HSE06 gives Sr4SnSi2GeO12 (P1) (remark: doubtful: it includes the strain energy of another functional's geometry) a Sr₂SiGeO₆–Sr₂SnSiO₆ mixing energy (P21 endmembers as reference) of 2.846 meV atom⁻¹.